r²SCAN gives Mo4C in P21/c an average volume per atom of 13.8 Å³/atom.

r²SCAN+U predicts that BiWO4 in Pna21 has an average volume per atom of 13.8 Å³/atom.